Calculations on the reaction GeH4(g) + Cl* → H* + GeH3Cl(g) (exchange with a surface group; the two bonds swap partners) at a surface Si atom on chlorine-covered silicon (001) 2×1 surface (periodic surface cell, 2.36 nm²) with r2SCAN+rVV10 yield a zero-point energy correction to the activation energy from the adsorbed state of 0.00 eV, a difference in zero-point energy between the transition state and the separated reactants of 0.02 eV, a ΔZPE_ads before reaction of 0.02 eV and a change in the reaction energy on including ZPE, for separated reactants going to separated products of 0.03 eV.

Calculations on the reaction SiH2Cl* → SiH2* + Cl* (decomposition of an adsorbed fragment; the group's Cl moves to a surface Si atom that is three or more bonds from its site, and its Si atom bonds to a surface Si atom that is two bonds from its site) at the two atoms of one dimer (Si-SiH2Cl and Si-Cl) on otherwise clean Si(001)-2×1 with one C atom substituted at the nearest equivalent top-layer site that is not bonded to the site (periodic surface cell, 2.36 nm²) with r2SCAN+rVV10 yield a ΔZPE‡ of -0.02 eV.

With r2SCAN+rVV10, we obtain for the reaction GeH4(g) → GeH3* + H* (dissociative adsorption) at the two atoms of one dimer (bare Si and bare Si) on adsorbate-free Si-terminated Ge(001) surface with 2×1 periodicity (periodic surface cell, 2.56 nm²) a zero-point energy correction to the activation energy from the adsorbed state of -0.03 eV, a difference in zero-point energy between the transition state and the separated reactants of 0.00 eV, a ΔZPE_ads before reaction of 0.02 eV and a difference in zero-point energy between the product and the separated reactants (product minus reactants) of 0.06 eV.

Calculations on the reaction Cl* + SiMe3* → SiMe3Cl (ligand's removal by a reducing agent's fragment; following SiMe3Cl → SiMe3* + Cl*; the grafted Si is bonded to three W of the surface) on adsorbate-free W(110) (periodic surface cell, 1.13 nm²) with r2SCAN+rVV10 yield a ΔZPE‡ of 0.01 eV and a zero-point vibrational energy (ZPVE) correction to the reaction energy for forming the separated products of 0.03 eV.

With r2SCAN+rVV10, we obtain for the ligand transfer O* + Htfac → O-H* + tfac* (tfac = trifluoroacetylacetonate), which hands tfac to a top Si atom (originally bonded to 4 O) on amorphous SiO2 with 1.4 free OH per nm² (1.45 nm² cell) (remark: one patch of a glass that a learned potential made; the site is in a strained three-membered ring; the surface is metastable, as it has a lower form) a zero-point correction to the activation barrier from the adsorbed state of -0.02 eV, a ΔZPE‡ (separated reactants → TS) of -0.01 eV and a zero-point energy correction to the pre-reaction adsorption energy of 0.01 eV.

Calculations on the etch step (*N)3SiF + H2O(g) → (*N)2SiF(OH) + *NH (H2O breaking the Si-N back bond) on amorphous Si3N4 with 4.3 NH2 and 4.3 NH per nm² (at the Si that starts bonded to F at 1.61, N at 1.74, N at 1.74 and N at 1.75 Å, whose 1.74 Å bond breaks, 1.16 nm² cell) with r2SCAN+rVV10 (remark: one patch of a glass that a learned potential made; one site of one small amorphous model; the surface is metastable, as it has a lower form) yield a ZPE correction to the activation energy from the adsorbed state of -0.07 eV, a zero-point correction to the barrier measured from the separated reactants of 0.01 eV and a ZPE correction to E_ads (before reaction) of 0.08 eV.

Calculations on the etch step CH3Cl(g) → CH3 (on 1 O) + Cl (on 1 Hf) (CH3Cl breaking its C-Cl bond) on bare (1̄11) surface of monoclinic HfO₂ (1.31 nm^2 surface supercell) with r2SCAN+rVV10 yield a zero-point correction to the activation barrier from the adsorbed state of -0.02 eV, a ΔZPE‡ (separated reactants → TS) of 0.03 eV, a zero-point energy correction to the pre-reaction adsorption energy of 0.05 eV and a reaction ZPE change, ΔZPE_rxn (product minus separated reactants) of 0.07 eV.

Calculations on the reaction Cl* + AlMe2* → AlMe2Cl (ligand's removal by a reducing agent's fragment; following AlMe2Cl → AlMe2* + Cl*; the grafted Al is bonded to three Mo of the surface) on adsorbate-free Mo(110) (periodic surface cell, 1.12 nm²) with r2SCAN+rVV10 yield a ΔZPE‡ of 0.00 eV and a zero-point vibrational energy (ZPVE) correction to the reaction energy for forming the separated products of 0.00 eV.

With r2SCAN+rVV10, we obtain for the reaction Al(CH3)3(g) + H* → Al(CH3)2* + CH4(g) (exchange with a surface group; the molecule's C atom bonds to the surface group's H atom, and the rest of the molecule stays on the surface) at a surface Ga atom on GaN(0001) with adsorbed H (H on 3 of every 4 surface atoms, 1.05 nm² slab cell) (remark: other bonds change too) a ZPE(TS) − ZPE(initial state of the path) of -0.04 eV, a difference in zero-point energy between the transition state and the separated reactants of 0.05 eV and a change in the reaction energy on including ZPE, for separated reactants going to separated products of 0.15 eV.

Calculations on the ligand transfer O* + CF4 → O-CF3* + F*, which hands F to a top Mo atom (originally bonded to 6 O) on unmodified α-MoO₃(010) surface (1.29 nm^2 surface supercell) with r2SCAN+rVV10 (remark: the slab may be too thin) yield a zero-point correction to the activation barrier from the adsorbed state of -0.02 eV, a ΔZPE‡ (separated reactants → TS) of -0.01 eV, a zero-point energy correction to the pre-reaction adsorption energy of 0.02 eV and a reaction ZPE change, ΔZPE_rxn (product minus separated reactants) of 0.03 eV.

With r2SCAN+rVV10, we obtain for the reaction SiH4(g) + Cl* → H* + SiH3Cl(g) (exchange with a surface group; the two bonds swap partners) at a surface Ge atom on chlorine-covered germanium (001) 2×1 surface (periodic surface cell, 2.56 nm²) a zero-point energy correction to the activation energy from the adsorbed state of -0.03 eV, a difference in zero-point energy between the transition state and the separated reactants of 0.02 eV, a ΔZPE_ads before reaction of 0.05 eV and a change in the reaction energy on including ZPE, for separated reactants going to separated products of 0.03 eV.

Calculations on the etch step *Cu + *Cl → CuCl(g) (the Cu is an adatom, and takes Cl from the terrace) on Cu(100) with 1.0 Cl per nm² on its terrace (1.01 nm² cell) with r2SCAN+rVV10 yield a zero-point energy correction to the barrier height of -0.01 eV and a zero-point energy correction to the reaction energy, products separated of -0.03 eV.

Calculations on the reaction GaH(g) + H* → GaH2* (insertion in a surface bond) at a surface In atom on InN(0001) with adsorbed H (H on 3 of every 4 surface atoms, 1.30 nm² slab cell) with r2SCAN+rVV10 yield a zero-point energy correction to the activation energy from the adsorbed state of -0.02 eV, a difference in zero-point energy between the transition state and the separated reactants of 0.11 eV, a ΔZPE_ads before reaction of 0.13 eV and a difference in zero-point energy between the product and the separated reactants (product minus reactants) of 0.13 eV.

With r2SCAN+rVV10, we obtain for the ligand transfer F* + Hhfac → hfac* + HF, which hands hfac to a top Ga atom (originally bonded to 3 F and 2 O) on fluorinated β-Ga2O3(010), with 11.6 F per nm² (1.37 nm² cell) (remark: the surface is metastable, as it has a lower form) a zero-point correction to the activation barrier from the adsorbed state of -0.08 eV, a ΔZPE‡ (separated reactants → TS) of -0.06 eV, a zero-point energy correction to the pre-reaction adsorption energy of 0.02 eV and a zero-point correction to ΔE_r, non-interacting reactants to non-interacting products of -0.10 eV.

With r2SCAN+rVV10, we obtain for the reaction MoO2Cl2 → MoOCl2* + O* (dissociative adsorption) on adsorbate-free Co(0001) (periodic surface cell, 0.84 nm²) (remark: other bonds change too) a zero-point correction to the activation barrier (from an intermediate) of -0.02 eV, a difference in zero-point energy between the transition state and the separated reactants of -0.02 eV and a difference in zero-point energy between the product and the separated reactants (product minus reactants) of -0.01 eV.

Calculations on the etch step *ZrF4 + HF(g) → *ZrF4-F + H (on 1 O) (HF splitting its H-F bond) on fluorinated monoclinic ZrO2(-111), with 18.0 F per nm² (at a site with one Zr that starts bonded to O at 1.97, O at 1.99, O at 2.24, F at 2.02, F at 2.07, F at 2.16 and F at 2.36 Å, 1.33 nm² cell) with r2SCAN+rVV10 (remark: the surface is metastable, as it has a lower form) yield a ZPE correction to the activation energy from the adsorbed state of -0.03 eV, a zero-point correction to the barrier measured from the separated reactants of 0.05 eV and a ZPE correction to E_ads (before reaction) of 0.08 eV.

Calculations on the reaction O-H* + ZrCl4 → O-ZrCl3* + HCl (first ligand exchange) on hydroxylated alpha-Al₂O₃ (0001) surface with 15.3 bridging OH groups per square nanometre (periodic surface cell, 1.37 nm²) with r2SCAN+rVV10 yield a zero-point energy correction to the activation energy from the adsorbed state of -0.15 eV, a difference in zero-point energy between the transition state and the separated reactants of -0.12 eV and a ΔZPE_ads before reaction of 0.03 eV.

Calculations on the reaction O-H* + O-GaMe2* → (O)2GaMe* + CH4 (later ligand exchange; following O-H* + GaMe3 → O-GaMe2* + CH4; the grafted Ga is bonded to one O and one OH of the surface) on hydroxylated (0001) surface of wurtzite-type ZnO, bearing 5.6 bridging OH groups per square nanometre (periodic surface cell, 1.08 nm²) with r2SCAN+rVV10 (remark: the polar slab has an unscreened field) yield a zero-point correction to the activation barrier (from an intermediate) of -0.11 eV.

With r2SCAN+rVV10, we obtain for the etch step *TiCl2 + *Cl → TiCl3(g) (the Ti is an adatom, and takes Cl from the terrace) on Ti(0001) with 0.8 Cl/nm² on the terrace (1.19 nm^2 surface supercell) (remark: other bonds change too; r2SCAN+rVV10's magnetism here may be an artefact) a zero-point energy correction to the barrier height of -0.02 eV.

Calculations on the etch step *OH + *OH → *O + H2O(g) (H2O forming from OH and a neighbouring OH; once the site has reacted with 2 HCl) on bare (100) surface of MgO (supercell cross-section 1.41 nm²) with r2SCAN+rVV10 (remark: the initial surface may have a lower form; the saddle covers only a later part of the step) yield a zero-point correction to the activation barrier of -0.03 eV.

Calculations on the reaction O-H* + AlMe2Cl → O-AlMeCl* + CH4 (first ligand exchange) on OH-terminated amorphous Ta₂O₅ (4.7 OH/nm²) (periodic surface cell, 1.27 nm²) with r2SCAN+rVV10 (remark: one patch of a glass that a learned potential made; other bonds change too) yield a zero-point energy correction to the activation energy from the adsorbed state of -0.12 eV and a ΔZPE_ads before reaction of 0.09 eV.

With r2SCAN+rVV10, we obtain for the reaction H* + H* → H2(g) (recombinative desorption) at the two atoms of one dimer (Si-H and Si-H) on otherwise uncovered Si(001)-2×1 surface, one Sb atom buried just below the reacting site (periodic surface cell, 2.36 nm²) a ΔZPE‡ of -0.10 eV and a zero-point vibrational energy (ZPVE) correction to the reaction energy for forming the separated products of -0.16 eV.

Calculations on the reaction AsH3(g) + CH3* → AsH2* + CH4(g) (exchange with a surface group; the molecule's H atom bonds to the surface group's C atom, and the rest of the molecule stays on the surface) at a surface Al atom on otherwise unpassivated AlAs(110) surface (neighbouring As site occupied by H, cell area 1.36 nm²) with r2SCAN+rVV10 yield a zero-point energy correction to the activation energy from the adsorbed state of -0.07 eV, a difference in zero-point energy between the transition state and the separated reactants of 0.00 eV, a ΔZPE_ads before reaction of 0.06 eV and a change in the reaction energy on including ZPE, for separated reactants going to separated products of 0.08 eV.